Computed values

Compound	Case	Theory	Remark	Result
SiH2Cl adsorbed on Co/Si-terminated CoSi(100) precovered with 1.9 (Cp) per nm²	1.56 nm² cell	rev-vdW-DF2	-	shortest interfacial Si–Co bond, adsorbate Si to surface Co 2.25 angstrom; minimum Si-Si bond length between adsorbate and surface 2.70 angstrom; shortest interfacial H–Co bond, adsorbate H to surface Co 1.58 angstrom; longest Si-H bond length in the adsorbate 1.77 angstrom; Si–Cl bond length in the adsorbate 2.15 angstrom
SiHI2 adsorbed on Si-terminated CoSi2(111) precovered with 2.7 Me-amd per nm²	1.49 nm² cell, Me-amd: N,N'-dimethylacetamidinate	rev-vdW-DF2	the layer rearranges into a higher form than its reference, and a lower one may exist; the layer has a lower arrangement that the search missed	shortest interfacial Si–Co bond, adsorbate Si to surface Co 2.25 angstrom; minimum Si-Si bond length between adsorbate and surface 2.65 angstrom; longest I-Si bond length in the adsorbate 2.70 angstrom; Si–H bond length in the adsorbate 1.51 angstrom